Simulation summary

compound	symmetry	system	method	remark	result
the reaction CHCHC* → CCHC* + H* on Ru(0001)	-	-	rev-vdW-DF2	-	dTS(C-H), breaking bond 1.67 Å; magnitude of the imaginary vibrational wavenumber at the saddle point, slab kept rigid 837 1/cm; net adsorbate charge at the transition state from Bader analysis -0.95 e; ZPVE correction to the forward barrier height -0.15 eV
non-polar orthorhombic (Pbcn) Hf0.5Zr0.5O2 with Lu on 6.25% of the cation sites and Ta on 6.25% of the cation sites	-	stress-free, one quasi-random Hf14Zr14Lu2Ta2O64 cell	r2SCAN+rVV10	not checked against measurements	computed energy gap (counting any defect levels) 4.61 eV
bare (110) face of molybdenum	-	dicarbonyl(methylcyclopentadienyl)(nitrosyl)molybdenum adsorbed on a full inhibitor layer of acetic acid (bound by AcOH → C2H3O* + O* + ½ H2; 3.9 per nm²), less one molecule per cell,, 1.54 nm² slab cell, gas phase at 10 Pa	transition-state theory on optB88-vdW//r2SCAN+rVV10	not checked against measurements; with estimated vibrations	log10 θeq of the intact molecule at 250 °C, neglecting reactions 0.0
monoclinic P21/c HfO2 co-doped with Ca (6.25%) and Mo (6.25%) on the cation sublattice	-	σ = 0, single SQS configuration, Hf28Ca2Mo2O64	DFT-LDA	-	mean static k value at fixed strain 19.2; smallest principal static relative permittivity, strain-clamped 15.5; middle eigenvalue of the static dielectric tensor at fixed strain 20.2; largest principal static relative permittivity ε^S 21.8
gaseous Pt(CO)4	-	name: tetracarbonylplatinum	binary-encounter-Bethe (BEB) theory on Hartree-Fock orbitals with an ωB97M-V threshold	not checked against measurements; Hartree-Fock's electronic state may differ from DFT's	total electron ionization cross section at 10 eV 0.299 Å²; total electron ionization cross section at 12 eV 1.02 Å²; total electron ionization cross section at 15 eV 2.17 Å²; total electron ionization cross section at 20 eV 4.31 Å²; total electron ionization cross section at 30 eV 9.16 Å²; total electron ionization cross section at 50 eV 13.9 Å²
2×1-reconstructed Si(100) slab with both atoms of every dimer singly Cl-terminated	-	C atom (in C4H10AlO; bonded to H, O and 2 C) of reacted AlMe2(OiPr) (split into C4H10AlClO (with Cl from the slab, with no bond to the surface) and CH3 (on Si)), areal coverage of 0.85 per square nanometer	r2SCAN ΔSCF on r2SCAN+rVV10 geometries	not checked against measurements; other products may be lower	C 1s core-level shift with respect to C bound to H, O and 2 C in gas-phase dimethylaluminum isopropoxide -0.75 eV; initial-state part of the C 1s shift (relative to C bonded to H, O and 2 C in gaseous AlMe2(OiPr)) 0.35 eV; final-state (screening) part of the C 1s shift (relative to C bonded to H, O and 2 C in gaseous AlMe2(OiPr)) -1.10 eV
lone N ad-atom on Co(0001)	-	-	transition-state theory on r2SCAN+rVV10 with RPBE's prefactor	this method missed its lab check on barriers	per-path rate constant for hopping in the lowest-barrier direction at 25 °C 3.6e+08 s⁻¹; per-path rate constant for hopping in the lowest-barrier direction at 100 °C 2.8e+09 s⁻¹; per-path rate constant for hopping in the lowest-barrier direction at 250 °C 2.9e+10 s⁻¹; per-path rate constant for hopping in the lowest-barrier direction at 400 °C 1.1e+11 s⁻¹
clean GaN(0001)-2×2 with Ga adatoms	-	band of the antisymmetric stretch of H bonded to two Ga (mixed with the symmetric stretch of H bonded to two Ga; one mode per cell) at the reacting site after the step H2O(g) → OH* + H* (at an adatom and the nearest rest atom (bare Ga and bare Ga)), lateral cell size 1.0 nm²	rev-vdW-DF2	the product may have lower forms	harmonic wavenumber 1365 1/cm
gaseous W(C10H16Si)(CO)3 (C10H16Si has SMILES Cc1ccc([Si](C)(C)C)cc1)	-	from the crystal with space group P21/c, 4 formula units per primitive cell, hypothetical packing copied from the Cr analogue	rev-vdW-DF2	-	electric dipole moment 6.65 D; average W–C bond length 2.227 Å
isolated Tc⁰–Ag⁰ atom pair	-	lowest state found, positive when the dipole vector (− to +) points toward Ag	scalar-relativistic r2SCAN	-	net electric dipole at a pair distance of 0.35 Å -4.60 D; net electric dipole at a pair distance of 0.4 Å -1.89 D; net electric dipole at a pair distance of 0.45 Å -1.60 D; net electric dipole at a pair distance of 0.5 Å -2.53 D; net electric dipole at a pair distance of 0.6 Å -3.35 D; net electric dipole at a pair distance of 0.7 Å -3.33 D
ZrSi2	Cmcm	0.2 at.% excess Zr	r2SCAN + transition-state theory with r2SCAN vibrations	this method missed its lab check on diffusion in compounds; a lower path may exist	Arrhenius activation energy of the a-axis net-transport diffusion coefficient (not the tracer one) of Si at 300 °C 1.37 eV; lg D of Si parallel to a at 100 °C, mass-transport diffusivity rather than tracer diffusivity, D in cm² s⁻¹ -21.8; lg D of Si parallel to a at 300 °C, mass-transport diffusivity rather than tracer diffusivity, D in cm² s⁻¹ -15.3; lg D of Si parallel to a at 400 °C, mass-transport diffusivity rather than tracer diffusivity, D in cm² s⁻¹ -13.5; pre-exponential factor of the net-transport (not tracer) diffusion coefficient of Si along a 0.0006 cm²/s; activation volume of the non-tracer, net-transport diffusivity of Si in the [100] direction 0.21 atomic volumes
reaction Ti(N(CH3)2)Cp(NH)* → TiCp(NH)* + N(CH3)2* on N/Ti-terminated TiN(100)	-	-	optB88-vdW//rev-vdW-DF2	the same calculation in rev-vdW-DF2 missed its lab check	activation barrier relative to the adsorbed reactant 1.77 eV
the reaction AlBrCl3* → AlCl3* + Br* on Al-terminated γ-TiAl(110)	-	-	harmonic transition-state theory on RPBE//rev-vdW-DF2	-	base-10 logarithm of the forward reaction rate constant in s⁻¹ at 200 °C 5.2; base-10 logarithm of the forward reaction rate constant in s⁻¹ at 300 °C 6.5; base-10 logarithm of the forward reaction rate constant in s⁻¹ at 400 °C 7.4; log10(k_rev/s⁻¹) at 300 °C, per site at unit coverages 2.1
loss of one Cl atom from adsorbed RuCl2(CO)2 to the surface, forming RuCl(CO)2* and Cl*, on Al-terminated RuAl(100)	-	-	harmonic transition-state theory on rev-vdW-DF2	this method missed its lab check on barriers; the barrier may be too low, as DFT didn't follow the whole path	base-10 logarithm of the forward reaction rate constant in s⁻¹ at 200 °C 10.3; base-10 logarithm of the forward reaction rate constant in s⁻¹ at 300 °C 11.0; base-10 logarithm of the forward reaction rate constant in s⁻¹ at 400 °C 11.5; log10(k_rev/s⁻¹) at 300 °C, per site at unit coverages 4.0
amorphous InGaZnO4 of low density (5.53 g/cm³)	-	In atom (bonded to 5 O; 3.86 Å from the defect) at interstitial H (charge -1; as H on metal; nearest metals In at 1.8 Å, In at 2.0 Å, In at 3.3 Å, Zn at 3.4 Å and Ga at 3.4 Å)	HSE06 on r2SCAN geometries	such values missed their lab check, which had only other elements; a learned potential made the glass; usually not the lowest form at this charge	¹¹⁵In nuclear quadrupole coupling constant (C_Q) -135 MHz
Si dangling bond back-bonded to three Si atoms near the nitrided SiO2/Si(001) interface	-	1.4 Å from interface 1 on the Si side	HSE06 hybrid DFT	one site in one model	net spin magnetic moment in charge state +1 0.00 Bohr magnetons; closest-neighbor bond length of the Si atom, to another Si, charge state +1 2.282 Å; q_IAO(Si), charge state +1 0.23 e